[rVV10] orthorhombic PtOF2 (Pca21, No. 29): mean atomic volume = 11.9 Å³ per atom